DFT results

With PBEsol, we obtain for Lu₉Na₅K₄O₁₈ (#12) an E_form of -2.8 eV atom⁻¹. Calculations on BaRh2 (Imma) with r2SCAN yield an E_form of 0.0 eV atom⁻¹. Calculations on IrScB₄ (#65) with r2SCAN yield an E_form of -0.6 eV atom⁻¹. With HSE06+D3, we obtain for scandium oxide bromide (ScOBr) (#129) an E_form of -2.8 eV atom⁻¹. With PBE, we obtain for Ir₂Re (#139) an E_form of -0.2 eV atom⁻¹. Calculations on CaNaKH₄ (#129) with r2SCAN yield an E_form of -0.4 eV atom⁻¹. With r2SCAN+rVV10, we obtain for spinel magnesium scandium selenide an E_form of -1.8 eV atom⁻¹. With r2SCAN, we obtain for AlNi₄Sr (#65) an E_form of -0.2 eV atom⁻¹. With r2SCAN+rVV10, we obtain for AgNaBr₂ (#166) an E_form of -1.1 eV atom⁻¹. With r2SCAN+rVV10, we obtain for BiKSe₂ (#166) an E_form of -0.9 eV atom⁻¹. Calculations on ZnTl₂SiO₄ (#146) with r2SCAN yield an E_form of -1.9 eV atom⁻¹. With r2SCAN, we obtain for CaLa2S3F2 (P4/nmm) an E_form of -3.2 eV atom⁻¹. With r2SCAN+rVV10, we obtain for NiPdO4 (P2/m) an E_form of -0.7 eV atom⁻¹. With r2SCAN, we obtain for Na₃Al₃P₄O₁₆ (#15) an E_form of -2.7 eV atom⁻¹. Calculations on LaAl2Ge2 (P-3m1) with r2SCAN yield an E_form of -0.5 eV atom⁻¹. Calculations on ZrIr2Si2 (Pbcm) with r2SCAN yield an E_form of -0.9 eV atom⁻¹.